[rev-vdW-DF2] reaction Ti(N(CH3)2)2Cl2(g) + 3 SiH2I2(g) → TiSi2(s) + 2 CH3NCH2(g) + SiCl2(g) + 4 H2(g) + 6 I(g) (remark: this method missed its lab check, putting depositions too far uphill): electronic reaction energy = 14.66 eV, reaction free energy with each gas at 1 bar (200 °C) = 9.41 eV, reaction free energy with each gas at 1 bar (300 °C) = 8.41 eV, reaction free energy with each gas at 1 bar (400 °C) = 7.41 eV
[harmonic transition-state theory on RPBE//rev-vdW-DF2] reaction Ru(EtCp)2* → Ru(cyclo[C(CHCH3)CHCHCHCH])(EtCp)* + H* on Ru(0001) precovered with 3.8 NH per nm², 1.59 nm² cell (remark: any barrier to entering the layer is left out; may be too fast, as any rise to the separated fragments isn't counted): log10 of the reaction probability per collision from the gas (300 °C, if the layer doesn't block it) = -21.8
[r2SCAN on r2SCAN+rVV10 geometries] bare Mo(110), C atom (in CH3In; bonded to 3 H and In) of reacted InMe3 (split into CH3In (on Mo) and 2 × CH3 (on Mo)), coverage 0.89 per nm² (remark: other products may be lower): Bader charge of C (ground state) = -0.36 e
[r2SCAN ΔSCF] monoclinic HfO2(010) between TiN(001) electrodes, Ti atom (bonded to 1 H at 1.71 Å and 6 N at 2.11 to 2.17 Å; bonded to the added H; 2.1 Å into the electrode from the electrode's outer plane) at interstitial H (3.1 Å into the electrode from the electrode's outer plane) in a stack (remark: atoms' shifts narrowly missed their lab check; one small model of the interface; the stack has a lower, rebuilt form): core-level Ti 2p binding-energy shift (relative to the same atom without the defect) = -0.02 eV
[harmonic transition-state theory on optB88-vdW//rev-vdW-DF2] reaction Pt(CH3C(O)CHC(CH2)O)* → Pt* + CH3C(O)CHC(CH2)O* on Si-terminated PtSi(011) (axes b < a < c) (remark: the same calculation in rev-vdW-DF2 missed its lab check on barriers): log10 of the forward rate constant in s⁻¹ (200 °C) = 9.7, log10 of the forward rate constant in s⁻¹ (300 °C) = 10.2, log10 of the forward rate constant in s⁻¹ (400 °C) = 10.5, log10 of the backward rate constant in s⁻¹ (300 °C, per site at unit coverages) = 9.4
[PBEsol on HSE06 geometries] diamond cubic Si (Fd-3m), Al on Si's site next to a vacancy of Si, charge -2, spin 1/2, about C2h symmetry, nucleus: Si with 3 Si at 2.35 to 2.41 Å and 1 Al at 2.70 Å, 3.62 Å from the atom with the most spin, mean of 2 alike: net spin on the atom (in its Voronoi cell) = 0.005 electrons
[ωB97X-D3(BJ)] Ta((CH3)3CN)(N(CH3)2)3 + H2O → Ta((CH3)3CNH)(N(CH3)2)3(OH) addition channel in the gas phase: activation entropy at 298 K and 1 bar (from separated reactants, singlet path) = -149.3 J/(mol K), zero-point contribution to the activation enthalpy (from separated reactants, singlet path) = -2.0 kJ/mol
[DD-RSH-CAM] zinc-blende InSb (F-43m), Cu interstitial: distance from the Cu atom to its nearest neighbour, Sb (charge +1) = 2.69 Å
[HSE06-D3(BJ)//r2SCAN+rVV10] clean Si(001)-(2×1) with a subsurface Sn atom under the reaction site, reaction GeH4(g) → GeH3* + H* (dissociative adsorption) at the two atoms of one dimer (bare Si and bare Si), 2.36 nm² cell (remark: r2SCAN+rVV10 missed its lab check on barriers): activation barrier (from the adsorbed state) = 0.30 eV, transition-state energy (relative to the separated reactants) = -0.19 eV, reverse barrier = 2.25 eV
[rev-vdW-DF2//r2SCAN+rVV10] β-Si3N4(0001) with 6.0 OH and 6.0 NH per nm², etch step (*N)2(*NH)SiF + H2O(g) → (*N)(*NH)SiF(OH) + *NH (H2O breaking the Si-N back bond (to *N)), 1.50 nm² cell (remark: r2SCAN+rVV10 missed its lab check on barriers; a higher saddle may lie on the way; the saddle covers only a later part of the step; the saddle may be that of another motion; the surface is metastable, as it has a lower form): activation barrier (from the adsorbed state) = 1.70 eV, transition-state energy (relative to the separated reactants) = 1.19 eV
[ωB97X-D3(BJ)] gaseous ZnCl(NiPr2), name: chloro(diisopropylamido)zinc: zero-point energy = 5.346 eV
[PBEsol on HSE06 geometries] anatase O2Ti (I4_1/amd), Al incorporated on the Ti sublattice, charge +1, spin 1, about Cs symmetry, nucleus: Ti with 6 O at 1.85 to 2.28 Å, 2.06 Å from the atom with the most spin (remark: a lower, rearranged state exists): isotropic ⁴⁷Ti hyperfine coupling a = 2.39 MHz, axial ⁴⁷Ti hyperfine coupling b (A∥ = a + 2b) = -0.04 MHz, quadrupole coupling eQVzz/h of ⁴⁷Ti = 32.4 MHz, net spin on the atom (in its Voronoi cell) = -0.035 electrons
[LAK on r2SCAN geometries] In-Ga-Zn oxide (amorphous, 2:3:1 metal atomic ratio), O atom (bonded to 2 In and 2 Ga; 3.05 Å from the defect) at an O vacancy holding two H (charge +2; as one H on metal and a hydroxyl; the missing O was bonded to 1 In and 2 Ga; nearest metals Ga at 2.0 Å, In at 2.0 Å, Ga at 2.5 Å, Zn at 3.5 Å and Ga at 3.5 Å) (remark: such values missed their lab check; a learned potential made the glass): quadrupole coupling C_Q of ¹⁷O = 2.52 MHz
[PBE0-D3(BJ)//ωB97X-D3(BJ)] gas-phase dissociative electron attachment e⁻ + ZrCl3(OEt) → ZrCl2(OEt) + Cl⁻ (remark: not checked against measurements): thermochemical threshold energy at 0 K = 1.44 eV
[RPBE at r2SCAN's lattice] sinoite (N2OSi2), C incorporated on the N sublattice paired with C incorporated on the N sublattice, charge +2, C1 symmetry (remark: the structure may be metastable in r2SCAN): bond length C-C (at the defect) = 1.428 Å
[DFT-r2SCAN] O vacancy near the Al2O3/As-terminated In0.5Ga0.5As(001) interface, 1.0 Å into the amorphous Al2O3 from interface 1, the upper As-terminated (001) face of In0.5Ga0.5As against Al2O3, at a site bonded to 3 Al (remark: one site in one model; shallow levels aren't counted; includes a wider rearrangement of the stack): stable charge across the gap of In0.5Ga0.5As = 0.00 e